DFT-r2SCAN run on orthorhombic copper iron sulfide (Cu2FeS3) (Imm2) finished: volume = 17.8 Å³ per atom
DFT-r2SCAN run on VMnNi2Sb2 (F-43m) finished: largest atomic moment = 3.96 μB, magnetisation = 0.69 T, size of the spin polarisation at Fermi level = 89 %
r2SCAN+rVV10 run on monoclinic Ni4V4SbTe7 (Pm) finished: volume = 21.6 Å³ per atom
DFT-r2SCAN run on Y4ScRh6Ge6 (Im-3m) finished: magnetic moment = 0.00 μB per atom
r2SCAN+U+rVV10 run on triclinic Co2Mo2Te2O13 (P1) finished: density = 4.33 g/cm³, energy above competing phases = 212 meV/atom
DFT-r2SCAN run on rhombohedral Rb4Ba6Ni5Ir5O30 (R-3m) finished: volume = 13.8 Å³ per atom
DFT-r2SCAN run on Ag2MgGeS4 (Pc) finished: density = 4.08 g/cm³, energy above competing phases = 0 meV/atom, cohesive energy = 3.55 eV/atom
DFT-r2SCAN run on monoclinic Zr2Nb4Mn12Ga9C9 (C2/m) finished: bulk modulus = 135 GPa
r2SCAN+U run on pyrochlore Lu2V2O7 (Fd-3m) finished: formation energy = -3.18 eV per atom
DFT-r2SCAN run on PdTe (R3m) finished: bulk modulus = 89 GPa
DFT-r2SCAN run on cubic potassium cobalt osmium oxide (KCo3Os4O12) (Im-3) finished: formation energy = -1.13 eV per atom
r2SCAN+rVV10 run on orthorhombic lead indium selenide (PbIn2Se4) (Pnma) finished: density = 7.06 g/cm³, energy above competing phases = -6 meV/atom, cohesive energy = 3.42 eV/atom